Task: estimate the r²SCAN result for RbLiPb$_2$Te$_3$ (rubidium lithium lead telluride) in R3m, no. 160.
Answer: magnetization M 0.00 μB per atom